| formula | space group | case | theory | remark | result | lab value |
|---|---|---|---|---|---|---|
| Ca2CrTaO6(001) | P21/c | top layer 2 O, then CrTa, from the bulk band edges | HSE06 | - | ionization energy 6.32 eV | - |
| MnSnSb2O8 | Cmmm | - | r2SCAN | - | magnitude of the Mn spin magnetic moment with spin-orbit coupling 4.06 μB | - |
| Mg2SiO4 | P-3m1 | Li on the Mg site (Li_{Mg}), 3f position, fractional coordinates 0.5, 0, 0.5 | r2SCAN with HSE06 band edges | further charges may be stable | number of unpaired electrons in the 0 charge state 1; number of unpaired electrons in the -1 charge state 0.00 | - |
| Ni2Ga3 | P-3m1 | neutral missing Ga atom (V_{Ga}), Wyckoff position 2d (1/3, 2/3, 0.64), Ga-rich conditions | r2SCAN | ends as Ni on Ga's site beside a vacancy of Ni | unrelaxed E_form 2.42 eV; change in total magnetic moment 0.0 μB | - |
| InP | - | missing In atom paired with S on the P site (V_{In}–S_{P}) | HSE06 | S_P–v_In can rearrange into a lower defect; v_In(0) can rearrange into a lower defect; the host may rearrange around v_In(0); v_In can rearrange into a lower defect | complex binding energy for neutral pair from neutral constituents (positive means attraction) 1.67 eV | - |
| Sr2SnS4 | Ama2 | Sn on S's site, site 8c at 0.05 0.27 0.16 | HSE06 | - | transition level ε(1−/2−) measured from the VBM 3.13 eV; transition level ε(1−/2−) measured down from the CBM 0.48 eV | - |
| c-ZrO2 | - | - | r2SCAN | - | formation energy per atom -3.69 eV atom⁻¹ | ZrO2 (phase not stated): formation enthalpy -1096.7 kJ/mol |
| WRu7 | P-6m2 | Mn in dilute solid solution | r2SCAN | it replaces Ru; with a chemical potential of -0.01 eV for the replaced atom | solution energy relative to the elemental solute 0.16 eV | - |
| W2O3(PO4)2 | Pnma | O self-interstitial (O_{i}) | r2SCAN with HSE06 band edges | - | transition level ε(2+/1+) measured from the VBM 1.07 eV; transition level ε(2+/1+) measured down from the CBM 2.89 eV; transition level ε(1+/0) measured from the VBM 2.12 eV; transition level ε(1+/0) measured down from the CBM 1.84 eV; transition level ε(0/2−) measured from the VBM 3.35 eV; transition level ε(0/2−) measured down from the CBM 0.61 eV | - |
| HoAl3(BO3)4 | R32 | Ho vacancy | HSE06 | 4f levels left out | transition level ε(2−/3−) measured from the VBM 1.87 eV; transition level ε(2−/3−) measured down from the CBM 5.66 eV | - |
| Y5MgZn4(100) | P4/mmm | top layer 2 Zn (out of MgZn4), then 5 Y | r2SCAN | - | WF 3.65 eV | - |
| RbLiPbSe2 | C2/m | - | r2SCAN+rVV10 | - | nearest-neighbour Li–Se distance 2.56 Å; nearest-neighbour Pb–Se distance 2.75 Å; nearest-neighbour Rb–Se distance 3.37 Å | - |
| La2Te5O13 | P-1 | - | r2SCAN+rVV10 | - | E_exf 38.9 meV/Å^2; E_exf 60 meV atom⁻¹; monolayer ionization energy 5.95 eV | - |
| Cu2CdSiS4 | Pmn21 | F on the S site (F_{S}), Wyckoff 4b, (x, y, z) = (0.22, 0.84, 0.87) | r2SCAN with HSE06 band edges | - | number of unpaired electrons in the +1 charge state 0.00; number of unpaired electrons in the 0 charge state 1; number of unpaired electrons in the -1 charge state 0.00 | - |
| PbTe0.257S0.743 | Fm-3m | random substitutional alloy | r2SCAN+rVV10 | - | formation energy per atom -0.59 eV atom⁻¹ | - |
| Cr2P5O16(010) | P2/c | top layer 2 P, then 4 O, from the bulk band edges | HSE06 | - | ionization energy 8.01 eV | - |